First-principles data

Within DD-PBE0 on HSE06 geometries, the B_N-B_N associate in hexagonal BN (at the measured lattice, charge -1, spin 1/2, about Cs symmetry, nucleus: B with 2 N at 1.43 to 1.44 Å and 1 B at 1.60 Å, 1.6 Å from the atom with the most spin, mean of 2 alike) is found to have an isotropic ¹¹B hyperfine coupling a of 13.7 MHz, an axial ¹¹B hyperfine coupling b (A∥ = a + 2b) of 5.26 MHz, a quadrupole coupling eQVzz/h of ¹¹B of 4.25 MHz and a net spin on the atom (in its Voronoi cell) of 0.067 electrons.